compound	space group	theory	result	experimental value
Cs3Ba2NpS6	C2/m	r2SCAN+rVV10	average Bader volume per Cs atom 39.0 Å³; average Bader volume per Ba atom 27.9 Å³; average Bader volume per Np atom 18.5 Å³; average Bader volume per S atom 35.0 Å³	-
K2NaInI6	R3	r2SCAN+rVV10	iodine 5p band centre (filled states only, valence band top at zero) -0.99 eV	-
K3Sr2NpO6	C2/m	r2SCAN+U	total magnetic moment per atom 0.2 μB per atom	-
LaPdAuSi2	I-4m2	r²SCAN	B0 124 GPa	-
MgAg9In2	P4/mmm	r²SCAN	B0 91 GPa	-
La2InGa2	P4/mbm	r²SCAN	average Bader volume per La atom 24.9 Å³; average Bader volume per In atom 31.7 Å³; average Bader volume per Ga atom 25.5 Å³	-
LiPSe2	Cc	HSE	computed E_gap 1.6 eV	-
Cs2SnF6	P-3m1	r²SCAN	average Bader volume per Cs atom 33.6 Å³; average Bader volume per Sn atom 9.3 Å³; average Bader volume per F atom 16.1 Å³	-
Ni2MnSnO6	R3	r2SCAN+U shifted to the HSE06 gap	ordinary index no at 589 nm (E ⊥ c) 2.53; refractive index at 589 nm for light polarized along c 2.55	-
La3Ni2Sn2	Immm	r²SCAN	shortest Ni–Ni distance 2.35 Å; shortest Ni–Sn bond length 2.65 Å; shortest La–Ni bond length 2.98 Å; shortest La–Sn bond length 3.27 Å	-
MnTe	F-43m	HSE	computed minimum direct band gap 2.79 eV; computed band gap in the presence of spin-orbit coupling 2.64 eV	MnTe (zincblende, F-43m): band gap = 3.18 eV (film, 10 K), band gap = 3.2 eV (film)
TiFe7	Im-3m	r²SCAN	ΔHf -0.1 eV atom⁻¹	-
Rb3Y3HfSe8	R-3m	r2SCAN+rVV10	average Bader volume per Rb atom 28.4 Å³; average Bader volume per Y atom 15.2 Å³; average Bader volume per Hf atom 13.6 Å³; average Bader volume per Se atom 38.0 Å³	-
La3Cu2Zn2As4	P-3m1	r²SCAN	L* value 69; CIELAB red-green coordinate a* 1; b* value 0.00; C* 1	-
Sc6MnP2	P-62m	r²SCAN	average Bader volume per Sc atom 13.4 Å³; average Bader volume per Mn atom 35.2 Å³; average Bader volume per P atom 30.3 Å³	-
Ga4O3(BO3)2	C2/m	HSE	computed minimum direct band gap 5.32 eV; computed band gap in the presence of spin-orbit coupling 5.32 eV	band gap = 4.46 eV (powder, hydrothermal synthesis), band gap = 4.46 eV (powder, sol-gel synthesis)